First-principles data

Calculations on TaWO4 [P-6m2] with rev-vdW-DF2 yield a formation energy from the elements of -2.24 eV atom⁻¹. Calculations on ZrWAl6 [C2/m] with SevenNet-l3i5 (machine-learned potential) yield a formation energy from the elements of -0.36 eV atom⁻¹. With LDA, we obtain for MoGa2B2 [Imm2] (remark: doubtful: it includes the strain energy of another functional's geometry) a formation energy from the elements of 0.11 eV atom⁻¹. With SevenNet-0 (machine-learned potential), we obtain for BaCa2Ti3O9 [Cmmm] a formation energy from the elements of -3.12 eV atom⁻¹.